Formula	Space group	System	Method	Remark	Result
Mg4IrRh3	R-3m, rhombohedral	-	mBEEF	-	density of states within about 0.4 eV of the Fermi energy 0.668 states/eV per atom
Au8CuIn2	Immm	-	HISS	-	density of states within about 0.4 eV of the Fermi energy 0.250 states/eV per atom
Ni2Al3	I4/mmm, tetragonal	-	MVS	-	density of states within about 0.4 eV of the Fermi energy 0.260 states/eV per atom
Mg2ZnO3	Cmc21, orthorhombic	(100) surface, film thickness 9.8 Å	HSE	-	specific surface energy 1.44 J/m^2
LaAg2Zn	-	(11-20)-cut slab, thickness: approx. 11 Å, indexing: ordered cell, substitution: Au for outermost Ag	BEEF-vdW	-	density of states within about 0.2 eV of the Fermi energy 0.772 states/eV per atom
Ti7Co6	R-3m	(10-11) surface, 4.2 Å film	r²SCAN	doubtful	density of states within about 0.2 eV of the Fermi energy 0.925 states/eV per atom; spin polarization near EF 1.94 %; largest local magnetic moment (spin contribution) 1.393 Bohr magnetons
Cd4SeS2Te	Cm	-	Stillinger-Weber (force field)	-	aggregate shear-wave velocity VS 2.400 km/s; Debye temperature ΘD from the average sound velocity 262.6 K
OsTlOCl4	-	nitrogen-on-oxygen substitution in a sheet, 1 out of 4	DFT-LDA	-	work function Φ 6.59 eV
Li4V4Os4Sn3Pb	P-43m	-	PET-MAD-S 1.6+D3(BJ) (machine-learned potential)	-	K0 166 GPa
InGa2Al4P7	Imm2	neutral P vacancy (site 6 of 7), 28-atom cell, from the pure elements	GGA-PBEsol	-	formation energy 2.92 eV
CaSb2S4	P1, triclinic	-	GGA-PBEsol	-	a-axis lattice constant 7.461 angstrom; b-axis lattice constant 7.464 angstrom; unit cell dimension c 7.579 angstrom
Pt2Cu	P-1, triclinic	-	HISS	-	density of states within about 0.4 eV of the Fermi energy 0.494 states/eV per atom
PtAlO4	I41md, tetragonal	neutral aluminum vacancy defect, supercell of 24 atoms	HSE03+SOC	-	density of states within about 0.4 eV of the Fermi energy 0.297 states/eV per atom
Mg4PdAu2	R-3m, rhombohedral	(0001) surface, film thickness 14.6 Å	PET-OMAD-S (machine-learned potential)	-	specific surface energy 0.80 J/m^2
Ni3Ti-type TiPt3	-	lithium-on-platinum substitution (site 2 of 2), 1 out of 24	HSE	-	density of states within about 0.4 eV of the Fermi energy 0.286 states/eV per atom
Ca3Mg4Y2	P-3m1, trigonal	(10-11) surface, film thickness 12.9 Å	DFT-LDA	-	calculated band-gap energy 0.00 eV